When tetragonal CuMg6ZnO8 [P4/mmm] is calculated with r2SCAN+U, the mean net atomic charge of Cu from Bader analysis is 1.09 e, the mean net atomic charge of Mg from Bader analysis is 1.75 e, the mean net atomic charge of Zn from Bader analysis is 1.30 e and the mean net atomic charge of O from Bader analysis is -1.61 e.

When Ag2AuBi [P4/mmm] is calculated with r2SCAN meta-GGA, the mean net atomic charge of Ag from Bader analysis is 0.06 e, the mean net atomic charge of Au from Bader analysis is -0.48 e and the mean net atomic charge of Bi from Bader analysis is 0.35 e.

We ran r2SCAN+rVV10 on tetragonal Sr2Ge2Sb [P4/mbm] and found that its mean net atomic charge of Sr from Bader analysis is 1.35 e, its mean net atomic charge of Ge from Bader analysis is -1.01 e and its mean net atomic charge of Sb from Bader analysis is -0.68 e.

We ran r2SCAN meta-GGA on tetragonal V2Ru5Rh [I4/mmm] and found that its mean net atomic charge of V from Bader analysis is 1.21 e, its mean net atomic charge of Ru from Bader analysis is -0.37 e and its mean net atomic charge of Rh from Bader analysis is -0.58 e.